1. dissociative attachment process e + GaI$_{2}$ → I⁻ + GaI in the gas phase: PBE0-D3(BJ)//ωB97X-D3(BJ) (remark: not checked against measurements) 0 K thermochemical limit for the reaction -1.77 eV
2. H$_{2}$ adsorbed on CO-precovered Mo(110) with 7.1 CO per nm², slab cell with a surface area of 1.12 nm²: optB88-vdW//rev-vdW-DF2 (remark: the same calculation in rev-vdW-DF2 missed its lab check on clean surfaces) E$_{ads}$ (negative if bound) -0.30 eV
3. MgO, platinum dopant on a magnesium site (Pt$_{Mg}$), neutral charge state, spin moment 2 μ$_{B}$, defect density 1×10²⁰ cm⁻³: HSE06 (partly with r2SCAN force constants) + T-matrix and Boltzmann transport (remark: the same calculation in r2SCAN missed its lab check; leaves out scattering by the defect's spin or reorientation) average phonon-defect scattering rate at 2 THz 9.5 ns⁻¹, average phonon-defect scattering rate at 3 THz 280 ns⁻¹, average phonon-defect scattering rate at 4 THz 280 ns⁻¹, average phonon-defect scattering rate at 6 THz 60 ns⁻¹, average phonon-defect scattering rate at 8 THz 47 ns⁻¹, average phonon-defect scattering rate at 12 THz 130 ns⁻¹
4. Ni/Si-terminated NiSi(111) with one Ni atom 0.3 Å below the surface replaced by Zr, unit cell with b < a < c, Zr leaves the site during geometry optimization: rev-vdW-DF2 (remark: this method missed its lab check on pure metals; a host atom moved far off its site) formation energy of substitutional Zr on the Ni site, referenced to solid Zr and ferromagnetic solid Ni -0.07 eV
5. hexagonal BN, silicon dopant on a nitrogen site (Si$_{N}$): HSE06 hybrid DFT (remark: the host's gap may be too narrow; not checked against measurements) (+/3+) charge transition level above the VBM 0.33 eV, (+/3+) charge transition level below the CBM 5.19 eV, (0/+) charge transition level above the VBM 2.11 eV, (0/+) charge transition level below the CBM 3.41 eV, (-/0) charge transition level above the VBM 2.95 eV, (-/0) charge transition level below the CBM 2.56 eV [expt.: BN (h-BN, P63/mmc): defect level below the conduction band = 1.2 eV (film, for Si, donor, approximate, measured above 700 K, temperature-dependent resistivity); BN (hexagonal, P63/mmc): defect level below the conduction band = 1.2 eV (film, for Si, donor, measured above 700 K, temperature-dependent resistivity)]
6. (31$\bar{4}$2) twin boundary in hcp ruthenium: r2SCAN meta-GGA (remark: not checked against measurements) separation work 4.89 J m-2
7. gas-phase dissociative ionization e⁻ + SiCpF3 → SiF3 + Cp⁺ + 2 e⁻: B2GP-PLYP-D3(BJ)//ωB97X-D3(BJ) (remark: not checked against measurements) 0 K thermochemical limit for the reaction 11.67 eV
8. Cu3Al (Pmmn), averaged over orientations, single crystal with fully diffuse surfaces, with the a axis shorter than b: RPBE + a Boltzmann size-effect model (remark: not checked against measurements; its bulk resistivity comes from a calculation that missed its lab check) thin-film resistivity at 295 K and 5 nm thickness 12.4 μΩ-cm, thin-film resistivity at 295 K and 10 nm thickness 8.93 μΩ-cm, thin-film resistivity at 295 K and 20 nm thickness 7.00 μΩ-cm, thin-film resistivity at 295 K and 50 nm thickness 5.78 μΩ-cm
9. NiSi$_{2}$ (#225), isolated 4.04 nm thick (111) slab, 39-atomic-layer slab, Si-terminated on both sides, unrelaxed spacing of 0.78 Å to the subsurface Ni layer: PBEsol on rescaled r2SCAN geometries (remark: this method missed its lab check on elements' work functions) Φ 4.58 eV
10. a-SiCN:H with 21 at.% H (modeled as Si$_{46}$N$_{32}$C$_{26}$H$_{28}$), reaction Si-N + NH3 → Si-NH2 + H-N of one molecule with one Si-N bond, one representative 1.81 Å bond, attacked Si coordinated by 3 N and 1 C, leaving N by 3 Si at 113° and 121° to that bond: transition-state theory on r2SCAN+rVV10 (remark: not checked against measurements; the glass is a bond-switching model; other bonds change too; this glass's gap and easiest reactions may be those of defects; may be several orders of magnitude too high; rough, as the saddle's unstable mode wasn't resolved; the search may have missed a lower form; no tunnelling or back reaction) log₁₀ of the elementary-step rate constant in s⁻¹ once the molecule has reached the bond, at 25 °C -24.4, log10(r/s⁻¹) for the per-bond rate r at 25 °C and an equilibrium gas pressure of 1 bar -38.0
11. α-quartz SiO$_{2}$, arsenic–carbon complex (As$_{Si}$–C$_{Si}$), charge +1, atom: C with 3 O at 1.28 to 1.29 Å, part of the defect: r2SCAN meta-GGA net Bader charge on C in the ground state 2.42 e
12. the gas-phase ion-pair formation e⁻ + Ti(MeCp)Br3 → Ti(MeCp)Br2⁺ + Br⁻ + e⁻: PBE0-D3(BJ)//ωB97X-D3(BJ) (remark: not checked against measurements) 0 K thermochemical limit for the reaction 7.19 eV
13. ordered Sc$_{0.125}$Al$_{0.875}$N (#8), tungsten dopant on a scandium site (W$_{Sc}$), ordered alloy: r2SCAN meta-GGA tungsten Bader net charge at a total defect charge of +3 2.56 e, tungsten Bader net charge at a total defect charge of +2 2.26 e, tungsten Bader net charge at a total defect charge of +1 1.94 e, tungsten Bader net charge at a total defect charge of 0 1.49 e
14. gas-phase reaction Si(NCO)4 + NH3 → Si(NCO)3(NH2) + HNCO: ωB97M-V//PBE0-D3(BJ) (remark: not checked against measurements; the barrier from the reactants' complex may be much higher) enthalpy of activation at 298 K (one step, relative to separated reactants) 94.5 kJ mol⁻¹, one-step Gibbs free energy barrier at 298 K and 1 bar relative to the separated reactants 145 kJ mol⁻¹, one-step Gibbs free energy barrier at 500 K and 1 bar relative to the separated reactants 178 kJ mol⁻¹, one-step Gibbs free energy barrier at 700 K and 1 bar relative to the separated reactants 211 kJ mol⁻¹
15. CH$_{2}$CCHCCH adsorbed on IrAl(110) exposing both Al and Ir atoms: optB88-vdW//rev-vdW-DF2 (remark: the same calculation in rev-vdW-DF2 missed its lab check on binding energies) harmonic Gibbs free energy of adsorption at 10 Pa and 200 °C -1.78 eV, harmonic Gibbs free energy of adsorption at 10 Pa and 300 °C -1.45 eV, harmonic Gibbs free energy of adsorption at 10 Pa and 400 °C -1.12 eV
16. Hf-substituted perovskite SrTiO$_{3}$ (5 Hf on Ti sites per 8 formula units), 1 SQS cell, unstressed, sp. gr. P1, a$_{pc}$ ≤ b$_{pc}$ ≤ c$_{pc}$, monodomain, 0 K, const. strain: DFT (PBEsol) (remark: not checked against measurements; the cell is polar, so this may be a frozen ferroelectric's response; omits the quantum motion that keeps real SrTiO3 non-polar) large-signal ε$_{r}$ (E ∥ b, ±1 MV/cm) 55.3, induced polarisation along the b axis at 1 MV/cm, in the stiffer sense 4.76 μC/cm², stored energy density at 1 MV/cm along the b axis for the stiffer field polarity 2.35 J/cm³, induced polarization along b at 1 MV/cm for the field polarity with the larger response 4.85 μC/cm², energy stored per unit volume in a 1 MV/cm field along the softer of the ±b directions 2.42 J/cm³